crystal	space group	system	functional	remark	result
Ag2ZnGeTe4	I-4	substitutional As impurity at the Te site, sublattice concentration 1/16	HSE06 hybrid DFT	doubtful: it includes the strain energy of another functional's geometry	energy of substitution 1.3 eV
CaAuBi	F-43m	-	DFT-LDA	-	density of states N(E) averaged over approximately E_F ± 0.4 eV 0.147 states/eV per atom
SrAuBi	F-43m	(110) surface, 12.5 Å film	BEEF-vdW	-	EA 3.6 eV
AgAsO3	C2/m	-	TASK	-	calculated electronic band gap 1.3 eV
Co2Ni8Zn	C2/m	(100)-oriented surface, film 12.2 angstroms in thickness	HISS	doubtful: the cells may be in different spin or electronic states, so their differences needn't come from the stated change	total magnetic moment per atom 1.0 μB/atom
Mg2NbPd3	P4/mmm	(110)-oriented surface, film 10.3 angstroms in thickness	HSE06 hybrid DFT	doubtful: it includes the strain energy of another functional's geometry	surface energy γ 1.4 J m⁻²
Y3NiSn5	P-62m	(10-10) surface, 13.3 Å film	HSE06 hybrid DFT	doubtful: it includes the strain energy of another functional's geometry	surface energy γ 0.5 J m⁻²
CaLa2CrO6	R-3	substitutional Al impurity at the Cr site, sublattice concentration 1/4	DFT (PBEsol)	-	density of states N(E) averaged over approximately E_F ± 0.4 eV 0.292 states/eV per atom; spin polarization near E_F 100 %; total magnetic moment per cell 5 μ_B; maximum local spin moment 1.435 μ_B
SrRh2SiGe	I4mm	neutral Rh monovacancy, supercell size: 25 atoms	AM05	-	density of states N(E) averaged over approximately E_F ± 0.4 eV 0.375 states/eV per atom
Al5PSb3As	Cm	-	DFT (PBEsol)	-	mass density 3.874 g/cm3; average nearest-neighbor distance ⟨d_NN⟩ 2.494 Å; a 21.76 Å; b-axis lattice constant 4.192 Å; cell length c 5.919 Å; ∠(a, c) of the conventional cell 105.8 degrees
cobalt monosilicide	P2_1/c	(010)-oriented surface, film 8.7 angstroms in thickness	r2SCAN meta-GGA	-	surface energy γ 2.2 J m⁻²
HfTaNb	P3m1	(11-20)-oriented surface, film 9.4 angstroms in thickness	r2SCAN meta-GGA	-	surface energy γ 2.2 J m⁻²